Computed values

harmonic transition-state theory on optB88-vdW//rev-vdW-DF2 predicts that the reaction Ir(cyclo[CCH2CH2CHCHCH2CH2CH])(MeCp)* → Ir(MeCp)* + cyclo[CCH2CH2CHCHCH2CH2CH]* on Ir(111) precovered with 3.7 N per nm² (surface cell area 1.61 nm²) (remark: the same calculation in rev-vdW-DF2 missed its lab check on clean surfaces' barriers; an adsorbate's ring lies on the surface, and has nearly left its metal; DFT didn't follow the whole path) has a log10 k_fwd (s⁻¹) at 200 °C of -5.4, a log10 k_fwd (s⁻¹) at 300 °C of -2.0 and a log10 k_fwd (s⁻¹) at 400 °C of 0.3.
harmonic transition-state theory on optB88-vdW//rev-vdW-DF2 predicts that the reaction Rh(acac)(cod)* → Rh(CH3C(O)CHC(CH2)O)(cod)* + H* on Rh(111) precovered with 10.2 Si per nm² (1.57 nm² cell, acac: acetylacetonate, cod: 1,5-cyclooctadiene) (remark: the same calculation in rev-vdW-DF2 missed its lab check on clean surfaces' barriers; a bond is so stretched that an adsorbate may be little more than its pieces; an adsorbed state may be short-lived; may be too fast, as any rise to the separated fragments isn't counted) has a log10 k_fwd (s⁻¹) at 200 °C of 0.9, a log10 k_fwd (s⁻¹) at 300 °C of 3.0 and a log10 k_fwd (s⁻¹) at 400 °C of 4.5.
harmonic transition-state theory on optB88-vdW//rev-vdW-DF2 predicts that the reaction Mo(PhEt)2* → Mo(PhEt)* + PhEt* on Mo(111) (PhEt: ethylbenzene) (remark: the same calculation in rev-vdW-DF2 missed its lab check on barriers; an adsorbate's ring lies on the surface, and has nearly left its metal) has a log10 k_fwd (s⁻¹) at 200 °C of 11.5, a log10 k_fwd (s⁻¹) at 300 °C of 11.7 and a log10 k_fwd (s⁻¹) at 400 °C of 11.9.